Simulation summary

According to DFT (r2SCAN), the Σ3 (111)[1-10] symmetric tilt grain boundary in bcc Mo (pulled along its normal at 0 K with the lateral lattice held, 30-site bicrystal 4.5 Å across at its narrowest with boundaries 14 Å apart, 450 eV cutoff, strain counted from the clean bicrystal's length, tension positive) has a normal component of stress at 0% extension of -0.2 GPa, a normal component of stress at 3% extension of 8.7 GPa, a normal component of stress at 6% extension of 16.4 GPa, a normal component of stress at 9% extension of 22.6 GPa, a normal component of stress at 12% extension of 27.7 GPa and a normal component of stress at 15% extension of 31.9 GPa.